DFT results

At the revTPSS level, Fe2PBr in R-3m (at 6 GPa) shows an average volume per atom of 13.9 Å^3/atom.